DFT results

Within r2SCAN, chalcopyrite CuInSe2 [I-42d] (under uniaxial strain of -0.8% in the [110] direction) is found to have a mean transverse strain of 0.257 %.

Within LDA, SnGeSe4 [P-42c] (remark: doubtful: the gap is so narrow that the bands may be crossed or inverted) is found to have a computed smallest direct gap of 0.079 eV.

Within BEEF-vdW, trigonal ordered GaSe0.5S0.5 [P3m1] is found to have a computed smallest direct gap of 1.244 eV.

Within HSE06, tetragonal Nb2VMn3 [P4/mmm] is found to have a volume of 13.3 Å³ per atom.

rhombohedral SrZnC2O6 [R-3] was studied in r2SCAN+D3(BJ), where its static dielectric constant equals 11.8.

orthorhombic AgAlSeTe [I212121] was studied in r2SCANh, where its computed band gap equals 2.13 eV.

Within r2SCAN, monoclinic Hf3Zr3As3P2N [Cm] is found to have a volume of 18.0 Å³ per atom.

rhombohedral B5N2P2As [R3m] was studied in MACE-MPA-0 (machine-learned potential), where its volume equals 9.7 Å³ per atom.